## 180° polarization domain wall on the (010) plane of orthorhombic ZrO₂ (space group No. 29, Pca2_1), with the tetragonal pattern reversed and the polar layers shifted by half a cell, strained across the polar axis by 0% along a and -1.5% along b
PBEsol results
remark: not checked against measurements; the cell's two walls differ; a lower form on the path isn't counted
domain wall energy per unit area: 303.3 mJ/m²
DW motion barrier for a uniform one-step displacement of the whole wall, O confined to its cation tetrahedron: 327.4 mJ/m²

## 180° polarization domain wall on the (010) plane of orthorhombic HfO₂ (space group No. 29, Pca2_1), unflipped tetragonal pattern, half-cell-shifted polar layers, under 0% (a) and -3% (b) strain orthogonal to the polar axis
HSE06 on r2SCAN+rVV10 geometries results
remark: not checked against measurements
domain wall energy per unit area: 426.2 mJ/m²
DW motion barrier for a uniform one-step displacement of the whole wall, O confined to its cation tetrahedron: 51.2 mJ/m²